Calculated properties

crystal & system & method & remark & result \\
\hline
OH-covered m-HfO2(-111) (terminal hydroxyls: 2.3 nm⁻², bridging hydroxyls: 2.3 nm⁻²) & MoO2Cl2 adsorbed on a full inhibitor layer of butanethiol (bound by BuSH + OH* → C4H9S* + H2O; 3.8 per nm²), 1.31 nm² of surface per supercell & transition-state theory on HSE06-D3(BJ)//r²SCAN+rVV10 & not checked against measurements; with estimated vibrations & k_B T² d ln k_des/dT for molecular desorption at 400 °C 1.28 eV; decadic logarithm of the molecular desorption rate constant in s⁻¹ at 250 °C 4.7; decadic logarithm of the molecular desorption rate constant in s⁻¹ at 400 °C 7.5; decadic logarithm of the molecular desorption rate constant in s⁻¹ at 550 °C 9.2 \\
TiN(111) covered by a complete O layer continuing the N sublattice, with H on one third of the O atoms & reaction O-H* + Ru(cymene)(chd) → O-Ru(chd)(cymene·H)* (Ru(cymene)(chd) = (1,3-cyclohexadiene)(p-cymene)ruthenium), supercell area 0.93 nm², p_gas = 10 Pa & transition-state theory on optB88-vdW//r²SCAN+rVV10 & r2SCAN+rVV10 missed its lab check on sticking probabilities; crowded by its periodic images; from a constrained structure, not a true saddle; the product can fall back, so it assumes a further step that takes 1 s; with estimated vibrations & lg(r_net / s⁻¹) per site, competing pathways excluded, T = 150 °C -13.2; lg(r_net / s⁻¹) per site, competing pathways excluded, T = 250 °C -11.5; lg(r_net / s⁻¹) per site, competing pathways excluded, T = 350 °C -12.0; lg(r_net / s⁻¹) per site, competing pathways excluded, T = 450 °C -12.4 \\
Mo(110), with half a layer of O in threefold hollows (2×1) & MoO2Cl2 adsorbed on a full inhibitor layer of butanethiol (bound by BuSH → C4H9S* + ½ H2; 5.0 per nm²), less one molecule per cell,, 1.82 nm² cell & r²SCAN+rVV10 & the reference layer relaxed to a lower form & shortest molybdenum–hydrogen distance, from the molecule to an inhibitor 3.02 Å; Δz of the precursor's Mo from the undisturbed layer's top heavy atom, positive above it 0.5 Å; total Bader charge of the adsorbed molecule -0.36 e \\
w-CoO(0001) with a bridging OH density of 5.7 × 10¹⁴ cm⁻² (Co native oxide model) & reaction O-H* + MoO2Cl2 → O-MoO2Cl* + HCl at a full inhibitor layer of aniline (bound by aniline + OH* → C6H6N* + H2O; 3.6 per nm²), less one molecule per cell,, supercell area 1.40 nm², p_gas = 10 Pa & transition-state theory on optB88-vdW//r²SCAN+rVV10 & not checked against measurements; the reference layer relaxed to a lower form; this method nearly closes the oxide's gap; with estimated vibrations & lg(r_net / s⁻¹) per site, competing pathways excluded, T = 250 °C 0.9; lg(r_net / s⁻¹) per site, competing pathways excluded, T = 400 °C 3.4; lg(r_net / s⁻¹) per site, competing pathways excluded, T = 550 °C 3.9 \\
disordered RuO2 adlayer on Ru(0001) with surface OH coverage of 3.8 per nm² (model of native RuOx on Ru) & bis(cyclopentadienyl)cobalt adsorbed, 1.57 nm² of surface per supercell & transition-state theory on r²SCAN+rVV10 & not checked against measurements; crowded by its periodic images; one patch of a glass that a learned potential made; the adsorbed molecule is an ion & k_B T² d ln k_des/dT for molecular desorption at 250 °C 2.15 eV; base-10 logarithm of the Arrhenius A factor for non-dissociative desorption in s⁻¹ at 250 °C 18.8; decadic logarithm of the molecular desorption rate constant in s⁻¹ at 150 °C -6.8; decadic logarithm of the molecular desorption rate constant in s⁻¹ at 250 °C -1.9; decadic logarithm of the molecular desorption rate constant in s⁻¹ at 350 °C 1.4; decadic logarithm of the molecular desorption rate constant in s⁻¹ at 450 °C 3.8 \\
amorphous SiO2 with 4.1 OH per nm² & reaction [C6H5O3P]H* + Ru(EtCp)2 → [C6H5O3P]Ru(EtCp)* + EtCpH (Ru(EtCp)2 = bis(ethylcyclopentadienyl)ruthenium) at a full inhibitor layer of phenylphosphonic acid (bound by PhPO3H2 + OH* → PC6H6O3* + H2O; 3.4 per nm²), 1.45 nm² cell, gas at 10 Pa & transition-state theory on rev-vdW-DF2//r²SCAN+rVV10 & not checked against measurements; from a constrained structure, not a true saddle; one patch of a glass that a learned potential made; the slab has a lower form; with estimated vibrations & Arrhenius activation energy at 250 °C, relative to the adsorbed state 2.35 eV; log10 of the forward rate constant from the adsorbed state (s⁻¹) at 250 °C -11.6; log10 k_r (reverse reaction, k_r in s⁻¹) at 250 °C 2.0; lg of the reactive collision probability at the surface at 250 °C -25.0 \\
pristine W(110) & reaction Hf(NMe2)4 → Hf(NMe2)3* + NMe2* (Hf(NMe2)4 = tetrakis(dimethylamido)hafnium) at a full inhibitor layer of phenol (bound by phenol → C6H5O* + ½ H2; 2.7 per nm²), 1.48 nm² of surface per supercell & r²SCAN+rVV10 & not checked against measurements & transition-state energy relative to the separated reactants 0.21 eV; activation barrier relative to the adsorbed state 1.23 eV; change in transition-state energy on inhibition, inhibited minus uninhibited, most favourable site on each surface 3.79 eV; adsorbed-product state energy with respect to the isolated reactants -0.72 eV \\
pristine Rh(111) & reaction Hf(NMe2)4 → Hf(NMe2)3* + NMe2* (Hf(NMe2)4 = tetrakis(dimethylamido)hafnium) at a full inhibitor layer of aniline (bound by aniline → C6H6N* + ½ H2; 3.0 per nm²), 0.99 nm² of surface per supercell & r²SCAN+rVV10 & not checked against measurements; r2SCAN+rVV10's magnetism here may be an artefact; the inhibitors move aside, over an unknown barrier & adsorbed-product state energy with respect to the isolated reactants -0.45 eV \\
germanium (100) surface, 2×1 dimer reconstruction, with one hydrogen atom on each dimer atom & reaction Si2H6 → SiH3* + SiH3*, supercell area 1.28 nm², p_gas = 10 Pa & transition-state theory on rev-vdW-DF2//r²SCAN+rVV10 & this method missed its lab check on sticking probabilities; a lower path may exist; with estimated vibrations & log10 of the forward rate constant from the adsorbed state (s⁻¹) at 250 °C -9.3 \\
0.25 ML O(hcp)/Ru(0001) in the (2×2) phase & reaction MoCl5 → MoCl4* + Cl*, supercell area 1.01 nm², p_gas = 10 Pa & transition-state theory on r²SCAN+rVV10 & this method missed its lab check on sticking probabilities & lg(r_net / s⁻¹) per site, competing pathways excluded, T = 150 °C 4.2; lg(r_net / s⁻¹) per site, competing pathways excluded, T = 250 °C 4.1; lg(r_net / s⁻¹) per site, competing pathways excluded, T = 350 °C 4.1; lg(r_net / s⁻¹) per site, competing pathways excluded, T = 450 °C 3.9 \\
a-MoO3 surface (4.1 OH nm⁻²) representing the native oxide of molybdenum & reaction O-H* + MoO2Cl2 → O-MoO2Cl* + HCl at a full inhibitor layer of bis(dimethylamino)dimethylsilane (bound by SiMe2(NMe2)2 + H* → SiC4H12N* + C2H7N; 2.0 per nm²), less one molecule per cell,, supercell area 1.46 nm², p_gas = 10 Pa & transition-state theory on HSE06-D3(BJ)//r²SCAN+rVV10 & not checked against measurements; one patch of a glass that a learned potential made; with estimated vibrations & lg(r_net / s⁻¹) per site, competing pathways excluded, T = 250 °C 1.8; lg(r_net / s⁻¹) per site, competing pathways excluded, T = 400 °C 1.3; lg(r_net / s⁻¹) per site, competing pathways excluded, T = 550 °C 1.0 \\
pristine Cu(110) & reaction Ru(EtCp)2 → C14H17Ru* + H* (by C-H scission; Ru(EtCp)2 = bis(ethylcyclopentadienyl)ruthenium) at a full inhibitor layer of (dimethylamino)trimethylsilane (bound by SiMe3(NMe2) → SiC5H14N* + ½ H2; 1.9 per nm²), less one molecule per cell,, supercell area 1.08 nm², p_gas = 10 Pa & transition-state theory on rev-vdW-DF2//r²SCAN+rVV10 & not checked against measurements; assumes that the H is carried off; with estimated vibrations & lg(r_net / s⁻¹) per site, competing pathways excluded, T = 150 °C -1.6; lg(r_net / s⁻¹) per site, competing pathways excluded, T = 250 °C -1.1; lg(r_net / s⁻¹) per site, competing pathways excluded, T = 350 °C -1.0 \\
a-Si3N4 slab terminated by NH2 (4.3 nm⁻²) and NH (4.3 nm⁻²) & reaction NH2* + ethanedithiol → C2H5S2* + NH3 (ethanedithiol = 1,2-ethanedithiol), 1.16 nm² of surface per supercell & HSE06-D3(BJ)//r²SCAN+rVV10 & not checked against measurements; its edge-sharing tetrahedra may be unusually reactive; one patch of a glass that a learned potential made; the slab has a lower form & adsorbed-product state energy with respect to the isolated reactants -0.91 eV; E_des of the gaseous product 0.54 eV \\
2×1 reconstruction of Si(100) with one NH2 and one H coadsorbed on each dimer and NH2 at the same end of every dimer in a row & reaction N-H* + HfCl4 → N-HfCl3* + HCl, 1.18 nm² of surface per supercell & r²SCAN+rVV10 & this method missed its lab check on barriers & activation barrier relative to the adsorbed state 1.20 eV; transition-state energy relative to the separated reactants -0.63 eV \\
amorphous WO3 with 4.1 OH per nm² (a model of tungsten's native oxide), carrying the product of Mo(PhEt)2 → Mo(PhEt)* + PhEt & reaction Mo(PhEt)* + H2 → MoH(PhEt·H)*, supercell area 1.46 nm², p_gas = 10 Pa & transition-state theory on rev-vdW-DF2//r²SCAN+rVV10 & not checked against measurements; a higher saddle may lie on the way; a lower path may exist; one patch of a glass that a learned potential made; the precursor's own reaction is doubtful; with estimated vibrations & log10 of the forward rate constant from the adsorbed state (s⁻¹) at 250 °C 8.0 \\
pristine Co(0001) & tricarbonyl(trimethylenemethane)ruthenium adsorbed on a full inhibitor layer of trimethoxy(propyl)silane (bound by Si(nPr)(OMe)3 → SiC6H15O3* + ½ H2; 1.4 per nm²), supercell area 1.47 nm², p_gas = 10 Pa & transition-state theory on optB88-vdW//r²SCAN+rVV10 & not checked against measurements; it binds more strongly between the inhibitors; with estimated vibrations & log10 of the equilibrium fractional coverage by the intact molecule at 250 °C, ignoring reactions -8.0 \\
hydroxyl-covered wurtzite ZnO(0001) (bridging OH coverage 5.6 nm⁻²) & MoO2Cl2 adsorbed on a full inhibitor layer of (dimethylamino)trimethylsilane (bound by SiMe3(NMe2) + H* → SiC3H9* + C2H7N; 2.8 per nm²), 1.44 nm² of surface per supercell & r²SCAN+rVV10 & not checked against measurements; the polar slab has an unscreened field & molecular E_ads, negative for exothermic adsorption -0.28 eV \\
pristine Pt(111) & reaction MoO2(acac)2 → C10H13MoO6* + H* (by C-H scission; MoO2(acac)2 = bis(acetylacetonato)dioxomolybdenum), 1.67 nm² of surface per supercell & RPBE//r²SCAN+rVV10 & not checked against measurements; its electronic state is in doubt & adsorbed-product state energy with respect to the isolated reactants 0.98 eV \\
OH-terminated amorphous Al2O3 (7.2 OH nm⁻²) & reaction Mo(CO)6 → Mo(CO)5* + CO at a full inhibitor layer of octylphosphonic acid (bound by OctPO3H2 → OctPO3H2*; 4.5 per nm²), less one molecule per cell,, 1.11 nm² of surface per supercell & optB88-vdW//r²SCAN+rVV10 & not checked against measurements; a higher saddle may lie on the way; an unconfirmed saddle; one patch of a glass that a learned potential made; the reference layer relaxed to a lower form; the slab has a lower form & transition-state energy relative to the separated reactants 1.56 eV; activation barrier relative to the adsorbed state 2.40 eV \\